With DD-PBE0 on HSE06 geometries, we obtain for Sb on Si's site next to a vacancy of Si in diamond cubic Si (Fd-3m) (charge -2, spin 1/2, about D3d symmetry, nucleus: Si with 4 Si at 2.36 Å, 3.84 Å from the atom with the most spin, mean of 6 alike) (remark: probably depends on the cell's size; sensitive to the k-mesh; rough, as it's sensitive to the k-mesh; the isotropic part lacks core polarization) an A_iso(²⁹Si) of -4.88 MHz and an anisotropic ²⁹Si hyperfine constant b (A∥ = a + 2b) of -0.12 MHz. With r2SCAN-D4//ωB97X-D3(BJ), we obtain for the GeBr3⁻ + I dissociation channel of electron attachment to an isolated GeBr3I molecule (remark: not checked against measurements) a thermochemical reaction threshold ΔE(0 K) of -1.40 eV. With DFT (r2SCAN), we obtain for off-center N on Si's site in palladium monosilicide (Pnma, #62) (remark: not checked against measurements) a ΔEf relative to the most stable N site (Pd-rich limit set by E_f = 0 for a native defect) of 0.34 eV, a ΔEf relative to the most stable N site (Si-rich limit set by E_f = 0 for a native defect) of 3.36 eV and an E_f − E_f,min for N sites at mid-range chemical potentials of 1.85 eV. Calculations on a Zn atom (in C2H5Zn; bonded to C, and to 2 O of the surface) of reacted ZnEt2 (split into C2H5Zn (on O) and C2H5 (on In)) on bare a-InGaZnO4 (at a coverage of 0.86/nm²) with r2SCAN ΔSCF on r2SCAN+rVV10 geometries (remark: its lab check passed, but had no case like this; one small patch, and a learned potential made the glass; its calibration, in a metal, may not carry over; other products may be lower) yield a Zn 2p3/2 BE (vs. E_vac of the adsorbate-free surface, one-point calibration to experiment) of 1027.22 eV. With r2SCAN-D4//ωB97X-D3(BJ), we obtain for the gas-phase dissociation SnCl3(NMe2) → SnCl2(NMe2) + Cl (remark: not checked against measurements) a bond strength (BDE, 0 K) of 3.09 eV. With hybrid DFT (HSE06), we obtain for Pd on Si's site in 4H-SiC (P63mc) (in its lowest form at each charge) (remark: not checked against measurements) a relaxation volume for q = +1, EF at the VBM of 5.4 Å^3, a relaxation volume ΔV_rel of the +1 charge state, Fermi energy at the conduction band edge of 5.8 Å^3, a change in formation energy per unit tensile biaxial strain in the (001) plane for charge state +1 with the Fermi level at the valence band maximum of -101 meV/% and a strain sensitivity of the charged-state formation energy at the VBM, q = +1, uniaxial tensile stress along [100], signed per unit tensile strain of -40 meV/%. Calculations on the gas-phase reaction IrCp(CO)2 → IrCp(CO) + CO with optB88-vdW//PBE0-D3(BJ) (remark: not checked against measurements; a ground state's spin is unsure) yield a reaction enthalpy at 298 K of 293.5 kJ mol⁻¹. Calculations on the point defect Sr_Si in GeSi3 (P-4m2, #115) (chemically ordered alloy, 2g lattice site, coordination shell of 2 Si and 2 Ge with mean radius 2.38 Å) with DD-RSH-CAM (remark: may be too deep; a charge may not be stable; this method missed its lab check on levels) yield an E_ZPL (hole capture, initial charge -1) of 0.63 eV, a lattice relaxation energy for hole capture by the -1 charge state of 0.05 eV, an Eem (radiative h⁺ capture, initial charge -1) of 0.58 eV and an emission linewidth at 300 K for hole capture by the -1 charge state of 0.12 eV. Calculations on an ordered monolayer of the thiol C6H6S (R-SH → RS* + ½ H2, R = phenyl) on bare TiN(100) with BEEF-vdW on rev-vdW-DF2 geometries (remark: not checked against measurements; a small difference, which magnifies errors) yield an energy change per molecule added on taking the packing density from 3.20 to 3.74 per nm² (negative if energy is released) of -1.0 eV and an energy change per molecule added on taking the packing density from 3.74 to 4.48 per nm² (negative if energy is released) of 0.3 eV. With DFT (r2SCAN), we obtain for a Ga atom (bonded to 5 O; 3.73 Å from the defect) at an O vacancy holding one H (charge -1; as H on metal; the missing O was bonded to 3 Ga; nearest metals Ga at 1.6 Å, Ga at 1.6 Å, Ga at 2.1 Å, Ga at 3.3 Å and Ga at 3.4 Å) in a-Ga2O3 (remark: not checked against measurements; a learned potential made the glass; metals trap two of the electrons, and in HSE06 such forms are almost never as stable as charge +1; without the cell's charged background, about 0.2 eV higher per unit of positive charge; with the core hole its sign may differ) a Ga 1s binding energy shift in the initial-state approximation, relative to the Ga mean in the pristine film of -0.34 eV and a change in the atom's initial-state Ga 1s binding energy on introducing the defect of 0.01 eV. Calculations on an H atom (of a hydroxyl; nearest O at 0.971 and 2.02 Å; its O has Ga at 1.92 Å (which has 5 O), Zn at 2.07 Å (5 O)) at interstitial H (charge -1; as a hydroxyl; nearest metals Ga at 2.4 Å, Zn at 2.5 Å, Zn at 2.5 Å, In at 2.6 Å and Ga at 2.8 Å) in amorphous In-Ga-Zn oxide (In:Ga:Zn = 1:2:1) with LAK on r2SCAN geometries (remark: such values missed their lab check, which had only other elements; a learned potential made the glass; metals trap two of the electrons, and in HSE06 such forms are almost never as stable as charge +1) yield a ²H quadrupole coupling constant C_Q of 0.272 MHz and an electric-field-gradient (EFG) asymmetry η of 0.08. Calculations on an ordered monolayer of the phosphonic acid C6H7O3P (R-PO(OH)2 → RPO3H* + ½ H2, R = phenyl) on pristine Cu(100) (coverage 4.51 molecules nm⁻², 2 per surface cell) with rev-vdW-DF2 yield a mean number of surface anchoring bonds of 3 per molecule and a mean molecule–substrate oxygen–copper bond distance of 2.14 Å. Calculations on anatase-type TiO2 containing 2 interstitial H and 2 Ti-site Sc for every 8 formula units (energetically most favorable arrangement found, stress-free (P-1), referred to the ideal anatase cell with a ≤ b) with DFT-LDA (remark: the same calculation in PBEsol on the r2SCAN+rVV10 structure missed its lab check) yield an ε∞,aa of 6.27, an ε^∞_bb of 5.61 and a c-axis electronic dielectric constant of 5.23. With transition-state theory on HSE06-D3(BJ)//r2SCAN+rVV10, we obtain for the reaction O-[C3H9Si]* + MoO2Cl2 → O-MoOCl2(O[C3H9Si])* at a full inhibitor layer of (diethylamino)trimethylsilane (bound by SiMe3(NEt2) + H* → SiC3H9* + C4H11N; 2.8 per nm²) on amorphous SiO2 surface with an OH density of 4.1 nm⁻² (cell footprint 1.45 nm², gas pressure set to 10 Pa) (remark: not checked against measurements; one patch of a glass that a learned potential made; the slab has a lower form; with estimated vibrations) a log10(k/s⁻¹) from the adsorbed state at 400 °C of 0.0. With DD-r2SCAN, we obtain for the point defect As_O in monoclinic hafnium oxide (P21/c, #14) (3-fold Hf-coordinated O site, mean distance 2.08 Å, total magnetic moment 0 μB for q = +1 and 1 μB for q = 0) (remark: it has rearranged away from the named sites; a lower electronic state was found; one charge is never the lowest (negative U); the host also self-traps holes; such values missed their lab check) a vertical transition energy for radiative hole capture, initial charge state 0 of 2.18 eV and an E_opt (vertical), hole photoionization to the valence band from charge +1 of 5.86 eV. With DFT (r2SCAN), we obtain for an O atom (bonded to 4 In at 2.02 to 2.54 Å) in amorphous mixed oxide of indium, gallium and zinc in the atomic proportions 3:1:1 (quenched sample no. 3, free of defects) (remark: such values missed their lab check; a learned potential made the glass) a ¹⁷O quadrupolar coupling constant C_Q of 3.82 MHz and an electric-field-gradient (EFG) asymmetry η of 0.75.